First-principles data

We ran r²SCAN on Zn2(BO3)(OH) (space group P21) and found that its ρ is 3.65 g cm⁻³, its E_compound − E_competing phases is 9 meV per atom and its cohesive energy of the solid is 4.69 eV atom⁻¹. When hexagonal KScCl3 (space group P6_3/mmc) is calculated with r2SCAN+rVV10, the minimum principal-axis plasma energy ħω_p,min is 0.73 eV, the solar absorptivity of a planar surface is 77 %, the plasmonic figure of merit −ε′/ε″ at 633 nm is 0.00 and the reflectivity at 633 nm is 20 %. We ran r²SCAN on tetragonal ThCoSi3 (space group I4mm) and found that its cell volume per atom is 16.3 Å3/atom. We ran r²SCAN on hexagonal Na3Hg5Sb (space group P6_3/mcm) and found that its ρ is 8.68 g cm⁻³, its E_compound − E_competing phases is 61 meV per atom, its cohesive energy of the solid is 1.13 eV atom⁻¹ and its DOS(EF) is 0.31 per eV per atom.